MoSI (F-43m) was studied in DFT (r2SCAN), where its density equals 5.90 g/cm³, its energy above competing phases equals -3 meV/atom and its cohesive energy equals 4.01 eV/atom.
BaPPd8 (Fm-3m) was studied in DFT (r2SCAN) (remark: the magnetic order is undecided), where its largest atomic moment equals 0.07 μB, its magnetisation equals 0.03 T, its size of the spin polarisation at Fermi level equals 28 % and its lead of parallel spins over the best other order equals 0.0 meV per magnetic atom.
CuLiSb (P4/nmm) was studied in DFT (r2SCAN), where its ratio of the second-greatest to the greatest of the three principal plasma energies equals 1.
AgMgInI6 (R3) was studied in optB86b-vdW, where its density equals 5.32 g/cm³ and its energy above competing phases equals -1 meV/atom.
Within rev-vdW-DF2, BiF4Rb (P2_1/m) is found to have an energy of formation of -2.7 eV per atom.
Within r2SCAN+rVV10, Rb2NaSbCl6 (Fm-3m) is found to have a calculated least direct gap of 3.56 eV.
Within DFT (r2SCAN), ordered Mg0.4Zn0.6Pt (Cmmm) is found to have a net moment of 0.0 μB per atom.
K3Pd2AuH7 (Pmmm) was studied in r2SCAN+rVV10, where its energy above competing phases equals 56 meV/atom and its states at Fermi level equals 0.10 per eV per atom.